Simulation summary

aqueous cleavage of the Si-C bond of Si(OH)F2-CH2SiH3 (a cluster model of SiC or SiCO) by F⁻ with NH4⁺, 3 additional explicit water molecules, 1 M preassociated etchant, associative pathway
functional: LC-ωPBE-D3(BJ)/SMD//B3LYP-D4
remark: this method missed its lab check
Gibbs free energy of the reactant complex relative to the separated reactants at 25 °C: 16.5 kJ/mol
activation free energy from the separated reactants to the first transition state (Si–F bond formation) at 25 °C: 24.0 kJ/mol
relative Gibbs energy of the intermediate adduct (25 °C, separated reactants taken as zero): 10.3 kJ/mol
free energy of the second transition state with respect to the isolated reactants, Si–O bond making, Si–C bond breaking and H transfer, 25 °C: 142.6 kJ/mol
ΔG(separated reactants → product complex) at 25 °C: -85.0 kJ/mol

AlF3, knocked-on fluorine atom, 176-atom α-AlF3 supercell at 0 K, knock-on atom bonded to 2 Al, direction [0.76 0.24 -1 0.91], angle to nearest bond 28°, miss distance 0.7 Å at the F atom 5.0 Å ahead
functional: r²SCAN molecular dynamics
remark: not checked against measurements; from the kinematics of one head-on collision with a free atom
minimum xenon ion kinetic energy to reach the recoil threshold for any stable defect: 101 eV
minimum electron kinetic energy to reach the recoil threshold for any residual lattice damage: 300 keV

interstitial O in amorphous In-Ga-Zn oxide (In:Ga:Zn = 2:1:2), charge -1, with O bonded to Ga at 1.90 Å, Zn at 1.93 Å, In at 2.14 Å
functional: r2SCAN meta-GGA
remark: a learned potential made the glass
atoms-in-molecules (AIM) charge on that oxygen atom: -1.14 e

the gas-phase dissociative electron attachment e⁻ + Sc(OH)(OiPr)2 → Sc(OH)(OiPr)⁻ + OiPr
functional: r²SCAN-D4//ωB97X-D3(BJ)
remark: not checked against measurements
thermochemical onset at 0 K: 4.30 eV

TaSi2 [P6222], Sb on Ta's site, rich limits set by the pure elements or spontaneous vacancies, ignoring other compounds
functional: PBEsol on r²SCAN geometries
remark: not checked against measurements
dissolution energy of Sb from bulk Sb (Ta-rich): 5.73 eV
dissolution energy of Sb from bulk Sb (Si-rich): 3.98 eV

Al5W [P6322], interstitial N next to a vacancy of Al, vacancy on the 2b Al site, in a hole beside the vacant site
functional: PBEsol + defect scattering theory
remark: not checked against measurements; only the initial slope, as a whole at.% may add far less; probably only metastable against splitting into two defects
Tr(Δρ0)/(3c) (c → 0): 41.6 μΩ cm per at.%

wurtzite OZn [P6_3mc], osmium incorporated on the zinc sublattice (Os_Zn), charge +1, spin 3/2, about Cs symmetry, nucleus: O with 3 Zn at 1.95 to 1.97 Å and 1 Os at 2.25 Å, 2.25 Å from the atom with the most spin
functional: HSE06 hybrid DFT
remark: the ground state is unsure
¹⁷O HFC principal value Aii (lowest in magnitude): -33.5 MHz
intermediate-magnitude principal value of the ¹⁷O hyperfine tensor: -39.3 MHz
¹⁷O principal hyperfine coupling constant (largest in magnitude): -51.9 MHz
core spin-polarisation contribution to A_iso(¹⁷O): 5.96 MHz

HF-assisted hydrolysis of the Si–Cl bond in Si(OH)3-Cl in aqueous solution, explicit solvation by 3 extra waters, 1 molar etchant, direct channel, not via an adduct
functional: PBE0-D3(BJ)/SMD//B3LYP-D4
remark: this method missed its lab check
Gibbs free energy of the reactant complex relative to the separated reactants at 25 °C: 15.9 kJ/mol

S diffusion along the Ir(111)/Ti-terminated TiN(111) coincidence interface, coincidence-site match of 16:13 surface cells, θ = 13.9°, TiN strain 0.8%, 0.8%
functional: RPBE
remark: the same calculation in r2SCAN missed its lab check; an idealized interface
sum of migration energy along [-101] and any defect formation energy: 3.08 eV
sum of migration energy along [1-21] and any defect formation energy: 3.08 eV
activation energy in the easiest direction minus the bulk value: 0.46 eV
segregation-corrected activation energy difference, Qgb + E_seg − Q_bulk (easiest direction): -0.68 eV

deposition reaction ZrBr4 + 2 SiHCl3 + 4 H2 → ZrSi2 + 4 HBr + 6 HCl (solid ZrSi2, all other species gaseous)
functional: optB88-vdW//rev-vdW-DF2
remark: this method missed its lab check, putting depositions too far uphill
E_elec(products) − E_elec(reactants): 8.69 eV
Gibbs free energy change at 200 °C for gaseous reactants and products each at 1 bar: 6.65 eV
Gibbs free energy change at 300 °C for gaseous reactants and products each at 1 bar: 6.24 eV
Gibbs free energy change at 400 °C for gaseous reactants and products each at 1 bar: 5.84 eV

anatase polymorph of TiO2 with 3 P and 1 Li incorporated substitutionally at Ti sites for every 16 formula units, most stable of the configurations tested, unstressed P1 structure, axes as in ideal anatase with a ≤ b, single-domain constant-strain values at 0 K
functional: r²SCAN+rVV10 with PBEsol's Born charges and ε∞
remark: this method missed its lab check
average static dielectric constant: 28.2
static relative permittivity along the a axis: 31.7
total (electronic + ionic) dielectric constant along b: 33.8
static dielectric constant along c: 19.2

hydroxylated MgO(111), with 13.1 bridging OH per nm², band of the O-H stretch of OH bonded to three Mg (2 modes per cell) at the reacting site after the step O-H* + Hf(NMe2)4 → O-Hf(NMe2)3* + HNMe2, 0.9 nm² cell
functional: rev-vdW-DF2
remark: such values missed their lab check in r2SCAN+rVV10; the product may have lower forms
intensity-weighted band center in the harmonic approximation: 3737 cm^-1

reaction ScCp2Cl* → ScCpCl* + (Cp)* on Al/Sc-terminated Al3Sc(111) precovered with 5.4 C2H5 per nm², slab cell with a surface area of 2.03 nm²
functional: harmonic transition-state theory on r²SCAN+rVV10//rev-vdW-DF2
remark: the same calculation in rev-vdW-DF2 missed its lab check on clean surfaces' barriers; the layer rearranges into a higher form than its reference, and a lower one may exist; may be too fast, as any rise to the separated fragments isn't counted; DFT didn't follow the whole path
log10 of the forward rate constant in s⁻¹ at 200 °C: -18.1
log10 of the forward rate constant in s⁻¹ at 300 °C: -12.7
log10 of the forward rate constant in s⁻¹ at 400 °C: -8.9
log10 of the unblocked reaction probability per gas-surface encounter at 300 °C (no blocking by the layer): -24.3

bare GaN(10-10) facet, reaction WF6 → WF5* + F* (dissociative adsorption), in-plane supercell area 0.99 nm²
functional: ωB97M-V//r²SCAN+rVV10
remark: r2SCAN+rVV10 missed its lab check on barriers; a higher saddle may lie on the way; the saddle covers only a later part of the step
activation barrier from the adsorbed state: 0.18 eV
transition state energy with respect to the isolated reactants: -2.46 eV

non-crystalline In-Ga oxide of metal composition In:Ga = 1:5, Ga atom (bonded to 5 O; 2.76 Å from the defect) at an O vacancy (charge 0; the missing O was bonded to 3 Ga; nearest metals Ga at 1.4 Å, Ga at 1.6 Å, Ga at 2.8 Å, Ga at 3.2 Å and Ga at 3.4 Å)
functional: r2SCAN meta-GGA
remark: such values missed their lab check; a learned potential made the glass
⁷¹Ga C_Q: 20.3 MHz
EFG asymmetry parameter η: 0.65

the product complex of the gas-phase abstraction MoCl4 + GeH3 → MoCl3 + GeH3Cl, quartet
functional: ωB97X-D3(BJ)
entropy relative to the separated reactants at 298 K and 1 bar: -132.1 J/(mol K)
Hirshfeld charge of the first reactant fragment: -0.26 e
total spin population on the atoms of the first reactant: 2.98

Al(CH3CH(CH2)CH3)2(EtCp) adsorbed on Al/Ru-terminated RuAl(110)
functional: detailed balance with unit sticking on r²SCAN+rVV10//rev-vdW-DF2
remark: the same calculation in rev-vdW-DF2 missed its lab check on binding energies; an adsorbate's ring lies on the surface, and has nearly left its metal; some starts fell apart, so it may be short-lived; the slab's lower magnetic state isn't used
log10 of the desorption rate constant in s⁻¹ at 200 °C: -21.7
log10 of the desorption rate constant in s⁻¹ at 300 °C: -14.1
log10 of the desorption rate constant in s⁻¹ at 400 °C: -8.8

zinc-blende SeZn, arsenic incorporated on the zinc sublattice (As_Zn), q = +1, defect density 1×10²⁰ cm⁻³, without phonon-carrier scattering
functional: HSE06 (partly with r²SCAN force constants) + T-matrix and Boltzmann transport
remark: the same calculation in r2SCAN missed its lab check on dopants that give free carriers; the defect's scattering is probably a little low; from a small supercell, whose images affect the defect strongly
reduction in lattice thermal conductivity at room temperature: 43 %
excess thermal resistivity at room temperature: 43 m K/kW

aqueous cleavage of the In-O bond of In(OH)2(H2O)-OGa(OH)2(H2O) (a cluster model of an oxide of In, Ga, Zn or Sn, such as IGZO or ITO) by HCl, 1 M pre-complexed etchant, +3 explicit H2O, new metal-ligand bond forms first
functional: ωB97M-V/C-PCM//B3LYP-D4
remark: this method missed its lab check; the metal has fewer neighbors than in many solids, so may react far more easily than its film; the metal may hold too few waters; ωB97M-V's barriers on metals are below measured ones; forms with a further bridge, which can be much lower, were left out
ΔG‡ at 25 °C (maximum rise in G from the reactants or any prior minimum): 42.2 kJ/mol
log₁₀(k_TST/s⁻¹) per bond (25 °C, [preassociated etchant] = 1 M): 5.4

2H-WS2 (P63/mmc) with Hf on 4.17% of the W sites (7.7×10²⁰ cm⁻³), bulk layered crystal, periodic array of neutral dopants, at the undoped r2SCAN+rVV10 lattice, no spin-orbit coupling
functional: r²SCAN on r²SCAN+rVV10 geometries
remark: not checked against measurements; its carriers just fill a band of the ordered array, and might be free in a random alloy
energy of the conduction-band valley at fractional position 0.25 along the K→H line relative to the conduction-band minimum, undoped host: 0.168 eV
doping-induced change in the energy of the electron valley at 0.25 along the K→H line above the conduction band edge: 0.020 eV

one Mn adatom at the A step of Os(0001), the step with a square microfacet
functional: transition-state theory on RPBE with r²SCAN+rVV10's prefactor
remark: the same calculation in r2SCAN+rVV10 missed its lab check on barriers
hop-over (roll-over) step-descent rate per path at 25 °C: 1.1e+08 s⁻¹
hop-over (roll-over) step-descent rate per path at 100 °C: 8.5e+08 s⁻¹
hop-over (roll-over) step-descent rate per path at 250 °C: 8.4e+09 s⁻¹
hop-over (roll-over) step-descent rate per path at 400 °C: 3e+10 s⁻¹

amorphous 5:1:3 indium-gallium-zinc oxide, H atom (of a hydroxyl; nearest O at 1.002 and 1.67 Å; its O has Zn at 2.09 Å (which has 5 O), In at 2.13 Å (5 O), In at 2.49 Å (5 O)) at interstitial H (charge -1; as a hydroxyl; nearest metals Zn at 2.3 Å, Zn at 2.4 Å, In at 2.5 Å, Zn at 2.7 Å and Ga at 2.8 Å)
functional: LAK on r²SCAN geometries
remark: such values missed their lab check, which had only other elements; a learned potential made the glass; the structure isn't a minimum in HSE06; it may ionize in a larger cell; metals trap two of the electrons, and in HSE06 such forms are almost never as stable as charge +1; includes a lasting rearrangement of the glass
electric quadrupole coupling constant C_Q of the ²H nucleus: 0.184 MHz
EFG asymmetry parameter η: 0.10

bare Ru(0001), ordered monolayer of the alcohol C10H5F17O (R-OH → RO* + ½ H2, R = 1H,1H,2H,2H-perfluorodecyl), 2.27 molecules per nm², 1 per cell
functional: BEEF-vdW on rev-vdW-DF2 geometries
remark: not checked against measurements
energy of reaction per attached molecule starting from the unfunctionalised substrate and the gas (negative if downhill): -1.14 eV
surface work function prior to functionalisation: 5.23 eV

transition state in the aqueous cleavage of the Sc-O bond of Sc(OH)2(H2O)-OSi(OH)3 (a cluster model of a silicate of Sc) by acid hydrolysis with H3O⁺, 3 further explicit waters, etchant at 1 mol/L, hydrolysis; at this point: Sc-O breaks
functional: B3LYP-D4/C-PCM
Sc-O bond distance (bond to the leaving group): 3.053 Å
absolute value of the imaginary frequency: 89 cm^-1

B2Ti [P6/mmm], lanthanum incorporated on the titanium sublattice (La_Ti), chemical-potential range limited by precipitation of the pure elements or by vacancies forming spontaneously, without other compounds as competing phases
functional: RPBE on r²SCAN geometries
remark: not checked against measurements; may not be converged with the cell's size
dissolution energy of La from bulk La (Ti-rich): 6.88 eV
dissolution energy of La from bulk La (B-rich): 3.77 eV

interstitial H in amorphous In-Ga-Mg oxide (In:Ga:Mg = 1:1:1), 154-atom sample no. 4, Fermi level at the conduction band minimum, against ½H2
functional: DD-PBE0
remark: a learned potential made the glass; not checked against measurements
formation energy of the energetically most favourable site, charge +1: -0.34 eV
lowest formation energy over sites at charge -1, considering only hydride configurations at -1: -0.14 eV
formation energy of a hydroxyl with two nearby trapped electrons at the most stable site in charge state -1: -0.75 eV

the aqueous cleavage of the Si-O bond of Si-OH at a bridgehead of the cage Si(OSiH2O)3SiH (a cluster model of SiO2) by water (helped by H3PO4), 3 further explicit waters, etchant at 1 mol/L, associative path
functional: ωB97M-V/SMD//B3LYP-D4
remark: this method missed its lab check
electronic complexation energy (reactant complex minus separated reactants): -50.0 kJ/mol
ΔE_elec of TS1 (Si-O formation) vs. separated reactants: -4.1 kJ/mol
electronic energy of the intermediate adduct with respect to the isolated reactants: -19.2 kJ/mol
E_elec of transition state TS2 (Si–O cleavage with 2-fold H transfer) relative to the sum of the isolated reactant energies: 14.2 kJ/mol
E_elec(PC) rel. to isolated reactants: -34.4 kJ/mol

3C polytype of SiC (F-43m) with sulfur substituting for 3.12% of the carbon at a dopant density of 1.5×10²¹ cm⁻³, periodically doped with neutral impurities, r2SCAN cell parameters from before doping, excluding SOC
functional: TASK on r²SCAN geometries
remark: not checked against measurements
εF − εc for rigid undoped-host bands at matched electron concentration: 1.031 eV
N(EF) of the undoped host with rigid bands filled to the same electron concentration: 5.2e+21 per eV per cm³

polar orthorhombic ZrO2 (Pca2₁) with N on 3.12% of anion sites, charge-compensated by vacancies on 1.56% of O sites, epitaxially matched to polar-phase (111) at 0% in-plane biaxial strain, oriented to minimize its own energy, Zr32O61N2 cell
functional: HSE06 on r²SCAN+rVV10 geometries
remark: not checked against measurements
HOMO energy relative to the polar Pca2_1 film, anion-aligned: 0.00 eV
E_CBM − E_CBM(polar Pca21 film), aligned at the anions: 0.00 eV

clean (110) surface of molybdenum, band of the antisymmetric C-H stretch of CH2 bonded to C and Zn (mixed with the antisymmetric C-H stretch of CH3 bonded to C; one mode per cell) at the reacting site after the step ZnEt2 → ZnEt* + Et*, 1.1 nm² per periodic cell
functional: rev-vdW-DF2
remark: the product may have lower forms
mean bond length ⟨r⟩ of the stretching bonds: 1.104 Å

non-crystalline In-Zn oxide of metal composition In:Zn = 1:3, Zn atom (bonded to 4 O; 2.64 Å from the defect) at interstitial H (charge -1; as a hydroxyl; nearest metals Zn at 2.5 Å, Zn at 2.6 Å, Zn at 2.7 Å, Zn at 2.7 Å and Zn at 2.8 Å)
functional: r2SCAN meta-GGA
remark: not checked against measurements; a learned potential made the glass; it may ionize in a larger cell; metals trap two of the electrons, and in HSE06 such forms are almost never as stable as charge +1; includes a lasting rearrangement of the glass; without the cell's charged background, about 0.2 eV higher per unit of positive charge; with the core hole its sign may differ
ΔEB(Zn 1s, initial state) with respect to the pristine-film Zn average: -0.02 eV
initial-state ΔBE(Zn 1s) vs. the same atom without the defect: 0.02 eV

SrTiO3 in the cubic Pm-3m structure with 1.23% of the O atoms replaced by F (6.2×10²⁰ cm⁻³), periodically doped with neutral impurities, r2SCAN cell parameters from before doping, excluding SOC
functional: TASK on r²SCAN geometries
remark: not checked against measurements; forms that distort the whole host were lower
εF − εc for rigid undoped-host bands at matched electron concentration: 0.102 eV
N(EF) of the undoped host with rigid bands filled to the same electron concentration: 1e+22 per eV per cm³